Crystal; Case; Theory; Remark; Result
amorphous In-Ga-Zn oxide (In:Ga:Zn = 2:1:1); "Zn atom (bonded to 4 O; 3.03 Å from the defect) at an O vacancy with one H 2.9 Å away (charge -1; as H on metal; the missing O was bonded to 2 In, 1 Ga and 1 Zn; the metals nearest to the vacant site are Ga at 1.6 Å, In at 1.9 Å, Zn at 2.3 Å, In at 2.3 Å and Zn at 3.0 Å)"; DFT (r2SCAN); "not checked against measurements; a learned potential made the glass; it may ionize in a larger cell; metals trap two of the electrons, and in HSE06 such forms are almost never as stable as charge +1; without the cell's charged background, about 0.2 eV higher per unit of positive charge; with the core hole its sign may differ"; "Zn 1s binding energy shift in the initial-state approximation, relative to the Zn mean in the pristine film 0.30 eV; initial-state contribution to the Zn 1s binding energy shift, referenced to the same atom with no defect present -0.09 eV"
gallium zinc oxide (amorphous, 5 Ga per 1 Zn); "Zn atom (neighbours O at 1.95, 1.97, 1.98 and 2.00 Å; nearest metal Ga at 3.16 Å), quenched structure 8, no defects"; DFT (r2SCAN); "not checked against measurements; a learned potential made the glass"; Zn 1s binding energy shift in the initial-state approximation, relative to the Zn mean in the pristine film -0.09 eV
non-crystalline In–Ga–Zn oxide with [In]:[Ga]:[Zn] = 1:2:1; "Zn atom (bonded to 5 O; 3.51 Å from the defect) at interstitial H (charge +1; as a hydroxyl; nearest metals Ga at 2.4 Å, Ga at 2.5 Å, In at 2.6 Å, Ga at 2.7 Å and In at 3.0 Å)"; DFT (r2SCAN); "not checked against measurements; a learned potential made the glass; without the cell's charged background, about 0.2 eV higher per unit of positive charge; with the core hole its sign may differ"; "Zn 1s binding energy shift in the initial-state approximation, relative to the Zn mean in the pristine film -0.10 eV; initial-state contribution to the Zn 1s binding energy shift, referenced to the same atom with no defect present 0.05 eV"
indium zinc oxide (amorphous, 1 In per 1 Zn); "Zn atom (bonded to 4 O; 3.94 Å from the defect) at an O vacancy (charge +2; the missing O was bonded to 1 In and 3 Zn; nearest metals In at 1.9 Å, Zn at 2.2 Å, Zn at 2.6 Å, Zn at 3.0 Å and Zn at 3.3 Å)"; DFT (r2SCAN); "not checked against measurements; a learned potential made the glass; includes a lasting rearrangement of the glass; without the cell's charged background, about 0.2 eV higher per unit of positive charge; with the core hole its sign may differ"; "Zn 1s binding energy shift in the initial-state approximation, relative to the Zn mean in the pristine film 0.01 eV; initial-state contribution to the Zn 1s binding energy shift, referenced to the same atom with no defect present 0.15 eV"
amorphous In-Ga-Zn oxide (In:Ga:Zn = 1:1:4); "Zn atom (bonded to 4 O; 3.81 Å from the defect) at interstitial H (charge +1; as a hydroxyl; nearest metals Zn at 2.4 Å, Zn at 2.4 Å, Zn at 2.5 Å, Zn at 2.7 Å and In at 2.7 Å)"; DFT (r2SCAN); "not checked against measurements; a learned potential made the glass; without the cell's charged background, about 0.2 eV higher per unit of positive charge; with the core hole its sign may differ"; "Zn 1s binding energy shift in the initial-state approximation, relative to the Zn mean in the pristine film 0.34 eV; initial-state contribution to the Zn 1s binding energy shift, referenced to the same atom with no defect present 0.37 eV"
indium zinc oxide (amorphous, 1 In per 2 Zn); "Zn atom (bonded to 4 O; 2.37 Å from the defect) at interstitial H (charge +1; as a hydroxyl; nearest metals Zn at 2.3 Å, Zn at 2.4 Å, Zn at 2.5 Å, In at 2.6 Å and Zn at 2.7 Å)"; DFT (r2SCAN); "not checked against measurements; a learned potential made the glass; includes a lasting rearrangement of the glass; without the cell's charged background, about 0.2 eV higher per unit of positive charge; with the core hole its sign may differ"; "Zn 1s binding energy shift in the initial-state approximation, relative to the Zn mean in the pristine film 0.14 eV; initial-state contribution to the Zn 1s binding energy shift, referenced to the same atom with no defect present -0.13 eV"
gallium zinc oxide (amorphous, 1 Ga per 2 Zn); "Zn atom (bonded to 4 O; 3.98 Å from the defect) at interstitial H (charge +1; as a hydroxyl; nearest metals Zn at 2.4 Å, Zn at 2.5 Å, Zn at 2.6 Å, Zn at 3.2 Å and Zn at 3.2 Å)"; DFT (r2SCAN); "not checked against measurements; a learned potential made the glass; without the cell's charged background, about 0.2 eV higher per unit of positive charge; with the core hole its sign may differ"; "Zn 1s binding energy shift in the initial-state approximation, relative to the Zn mean in the pristine film -0.31 eV; initial-state contribution to the Zn 1s binding energy shift, referenced to the same atom with no defect present -0.12 eV"
non-crystalline In–Ga–Zn oxide with [In]:[Ga]:[Zn] = 2:1:2; "Zn atom (bonded to 4 O; 3.76 Å from the defect) at interstitial H (charge +1; as a hydroxyl; nearest metals Zn at 2.5 Å, Ga at 2.5 Å, Zn at 2.5 Å, In at 2.7 Å and In at 2.7 Å)"; DFT (r2SCAN); "not checked against measurements; a learned potential made the glass; includes a lasting rearrangement of the glass; without the cell's charged background, about 0.2 eV higher per unit of positive charge; with the core hole its sign may differ"; "Zn 1s binding energy shift in the initial-state approximation, relative to the Zn mean in the pristine film 0.02 eV; initial-state contribution to the Zn 1s binding energy shift, referenced to the same atom with no defect present -0.10 eV"
indium zinc oxide (amorphous, 1 In per 5 Zn); "Zn atom (neighbours O at 1.94, 1.96 and 1.97 Å; H at 1.63 Å; nearest metal Zn at 2.73 Å; 1.63 Å from the defect) at interstitial H (charge -1; as H on metal; nearest metals Zn at 1.6 Å, Zn at 1.6 Å, Zn at 2.6 Å, Zn at 2.7 Å and Zn at 2.9 Å)"; DFT (r2SCAN); "not checked against measurements; a learned potential made the glass; the structure isn't a minimum in HSE06; usually not the lowest form at this charge; includes a lasting rearrangement of the glass; without the cell's charged background, about 0.2 eV higher per unit of positive charge; with the core hole its sign may differ"; "Zn 1s binding energy shift in the initial-state approximation, relative to the Zn mean in the pristine film 0.40 eV; initial-state contribution to the Zn 1s binding energy shift, referenced to the same atom with no defect present 0.28 eV"
amorphous Ga-Zn oxide (Ga:Zn = 1:5); "Zn atom (bonded to 4 O; 3.84 Å from the defect) (the higher in shift of 2 such) at an O vacancy holding one H (charge -1; as H on metal; the missing O was bonded to 1 Ga and 2 Zn; nearest metals Ga at 1.5 Å, Zn at 1.5 Å, Zn at 1.9 Å, Zn at 3.1 Å and Zn at 3.2 Å)"; DFT (r2SCAN); "not checked against measurements; a learned potential made the glass; it may ionize in a larger cell; metals trap two of the electrons, and in HSE06 such forms are almost never as stable as charge +1; without the cell's charged background, about 0.2 eV higher per unit of positive charge; with the core hole its sign may differ"; "Zn 1s binding energy shift in the initial-state approximation, relative to the Zn mean in the pristine film -0.19 eV; initial-state contribution to the Zn 1s binding energy shift, referenced to the same atom with no defect present -0.17 eV"
non-crystalline In–Ga–Zn oxide with [In]:[Ga]:[Zn] = 1:3:6; "Zn atom (bonded to 4 O; 2.84 Å from the defect) at interstitial H (charge -1; as H on metal; nearest metals Zn at 1.6 Å, Zn at 1.7 Å, Zn at 2.8 Å, Zn at 2.8 Å and Ga at 2.9 Å)"; DFT (r2SCAN); "not checked against measurements; a learned potential made the glass; usually not the lowest form at this charge; includes a lasting rearrangement of the glass; without the cell's charged background, about 0.2 eV higher per unit of positive charge; with the core hole its sign may differ"; "Zn 1s binding energy shift in the initial-state approximation, relative to the Zn mean in the pristine film 0.39 eV; initial-state contribution to the Zn 1s binding energy shift, referenced to the same atom with no defect present 0.00 eV"
gallium zinc oxide (amorphous, 2 Ga per 1 Zn); "Zn atom (bonded to 4 O; 3.73 Å from the defect) at interstitial H (charge -1; as H on metal; nearest metals Ga at 1.6 Å, Zn at 1.8 Å, Zn at 3.0 Å, Ga at 3.4 Å and Ga at 3.4 Å)"; DFT (r2SCAN); "not checked against measurements; a learned potential made the glass; usually not the lowest form at this charge; without the cell's charged background, about 0.2 eV higher per unit of positive charge; with the core hole its sign may differ"; "Zn 1s binding energy shift in the initial-state approximation, relative to the Zn mean in the pristine film -0.32 eV; initial-state contribution to the Zn 1s binding energy shift, referenced to the same atom with no defect present -0.08 eV"
gallium zinc oxide (amorphous, 1 Ga per 1 Zn); "Zn atom (bonded to 4 O; 2.43 Å from the defect) at interstitial H (charge +1; as a hydroxyl; nearest metals Zn at 2.4 Å, Ga at 2.4 Å, Zn at 2.4 Å, Ga at 2.6 Å and Zn at 3.0 Å)"; DFT (r2SCAN); "not checked against measurements; a learned potential made the glass; without the cell's charged background, about 0.2 eV higher per unit of positive charge; with the core hole its sign may differ"; "Zn 1s binding energy shift in the initial-state approximation, relative to the Zn mean in the pristine film -0.06 eV; initial-state contribution to the Zn 1s binding energy shift, referenced to the same atom with no defect present 0.29 eV"
non-crystalline In–Ga–Zn oxide with [In]:[Ga]:[Zn] = 2:1:3; "Zn atom (bonded to 5 O; 3.72 Å from the defect) at interstitial H (charge -1; as H on metal; nearest metals Zn at 1.9 Å, In at 1.9 Å, Zn at 2.1 Å, Zn at 2.2 Å and In at 3.4 Å)"; DFT (r2SCAN); "not checked against measurements; a learned potential made the glass; usually not the lowest form at this charge; includes a lasting rearrangement of the glass; without the cell's charged background, about 0.2 eV higher per unit of positive charge; with the core hole its sign may differ"; "Zn 1s binding energy shift in the initial-state approximation, relative to the Zn mean in the pristine film -0.01 eV; initial-state contribution to the Zn 1s binding energy shift, referenced to the same atom with no defect present 0.07 eV"
amorphous In-Ga-Zn oxide (In:Ga:Zn = 5:1:6); "Zn atom (with a share of the trapped electrons; neighbours O at 1.93, 1.95 and 2.40 Å; nearest metal Ga at 2.42 Å; 1.56 Å from the defect) at an O vacancy with one H 2.0 Å away (charge -1; as H on metal; the missing O was bonded to 1 In, 1 Ga and 1 Zn; the metals nearest to the vacant site are Zn at 1.6 Å, Ga at 1.7 Å, In at 2.3 Å, Zn at 3.4 Å and In at 3.4 Å)"; DFT (r2SCAN); "not checked against measurements; a learned potential made the glass; it may ionize in a larger cell; metals trap two of the electrons, and in HSE06 such forms are almost never as stable as charge +1; without the cell's charged background, about 0.2 eV higher per unit of positive charge; with the core hole its sign may differ"; "Zn 1s binding energy shift in the initial-state approximation, relative to the Zn mean in the pristine film 0.46 eV; initial-state contribution to the Zn 1s binding energy shift, referenced to the same atom with no defect present 0.50 eV"
indium zinc oxide (amorphous, 5 In per 1 Zn); "Zn atom (bonded to 4 O; 3.80 Å from the defect) at an O vacancy (charge +2; the missing O was bonded to 3 In; nearest metals In at 2.3 Å, In at 2.5 Å, In at 3.2 Å, In at 3.6 Å and In at 3.7 Å)"; DFT (r2SCAN); "not checked against measurements; a learned potential made the glass; includes a lasting rearrangement of the glass; without the cell's charged background, about 0.2 eV higher per unit of positive charge; with the core hole its sign may differ"; "Zn 1s binding energy shift in the initial-state approximation, relative to the Zn mean in the pristine film -0.33 eV; initial-state contribution to the Zn 1s binding energy shift, referenced to the same atom with no defect present -0.04 eV"
indium zinc oxide (amorphous, 1 In per 3 Zn); "Zn atom (bonded to 3 O; to 4 O without the defect; 1.80 Å from the defect) at an O vacancy holding one H (charge -1; as H on metal; the missing O was bonded to 3 In and 1 Zn; nearest metals Zn at 1.8 Å, In at 1.9 Å, Zn at 2.0 Å, In at 2.8 Å and In at 3.7 Å)"; DFT (r2SCAN); "not checked against measurements; a learned potential made the glass; it may ionize in a larger cell; metals trap two of the electrons, and in HSE06 such forms are almost never as stable as charge +1; includes a lasting rearrangement of the glass; without the cell's charged background, about 0.2 eV higher per unit of positive charge; with the core hole its sign may differ"; "Zn 1s binding energy shift in the initial-state approximation, relative to the Zn mean in the pristine film 0.68 eV; initial-state contribution to the Zn 1s binding energy shift, referenced to the same atom with no defect present 0.80 eV"
non-crystalline In–Ga–Zn oxide with [In]:[Ga]:[Zn] = 10:1:1; "Zn atom (bonded to 4 O; 3.17 Å from the defect) at an O vacancy with one H 2.6 Å away (charge -1; as H on metal; the missing O was bonded to 3 In; the metals nearest to the vacant site are In at 1.9 Å, In at 2.2 Å, In at 2.3 Å, In at 2.9 Å and Zn at 3.2 Å)"; DFT (r2SCAN); "not checked against measurements; a learned potential made the glass; it may ionize in a larger cell; metals trap two of the electrons, and in HSE06 such forms are almost never as stable as charge +1; without the cell's charged background, about 0.2 eV higher per unit of positive charge; with the core hole its sign may differ"; "Zn 1s binding energy shift in the initial-state approximation, relative to the Zn mean in the pristine film -0.20 eV; initial-state contribution to the Zn 1s binding energy shift, referenced to the same atom with no defect present -0.03 eV"
non-crystalline In–Ga–Zn oxide with [In]:[Ga]:[Zn] = 5:1:3; "Zn atom (bonded to 4 O; 2.88 Å from the defect) at an O vacancy holding one H (charge -1; as H on metal; the missing O was bonded to 3 In and 1 Zn; nearest metals In at 1.6 Å, In at 2.0 Å, Zn at 2.1 Å, In at 2.7 Å and In at 3.4 Å)"; DFT (r2SCAN); "not checked against measurements; a learned potential made the glass; it may ionize in a larger cell; metals trap two of the electrons, and in HSE06 such forms are almost never as stable as charge +1; without the cell's charged background, about 0.2 eV higher per unit of positive charge; with the core hole its sign may differ"; "Zn 1s binding energy shift in the initial-state approximation, relative to the Zn mean in the pristine film -0.17 eV; initial-state contribution to the Zn 1s binding energy shift, referenced to the same atom with no defect present -0.03 eV"
non-crystalline In–Ga–Zn oxide with [In]:[Ga]:[Zn] = 2:3:1; "Zn atom (bonded to 4 O; to 5 O without the defect; 3.03 Å from the defect) at interstitial H (charge -1; as a hydroxyl; nearest metals In at 2.3 Å, Ga at 2.5 Å, Ga at 2.6 Å, Ga at 2.7 Å and Zn at 3.0 Å)"; DFT (r2SCAN); "not checked against measurements; a learned potential made the glass; metals trap two of the electrons, and in HSE06 such forms are almost never as stable as charge +1; includes a lasting rearrangement of the glass; without the cell's charged background, about 0.2 eV higher per unit of positive charge; with the core hole its sign may differ"; "Zn 1s binding energy shift in the initial-state approximation, relative to the Zn mean in the pristine film -0.53 eV; initial-state contribution to the Zn 1s binding energy shift, referenced to the same atom with no defect present -0.17 eV"
amorphous In-Zn oxide (In:Zn = 2:1); "Zn atom (bonded to 4 O; 3.92 Å from the defect) at interstitial H (charge -1; as H on metal; nearest metals Zn at 1.7 Å, In at 2.1 Å, In at 2.2 Å, In at 3.0 Å and In at 3.0 Å)"; DFT (r2SCAN); "not checked against measurements; a learned potential made the glass; usually not the lowest form at this charge; without the cell's charged background, about 0.2 eV higher per unit of positive charge; with the core hole its sign may differ"; "Zn 1s binding energy shift in the initial-state approximation, relative to the Zn mean in the pristine film -0.05 eV; initial-state contribution to the Zn 1s binding energy shift, referenced to the same atom with no defect present 0.00 eV"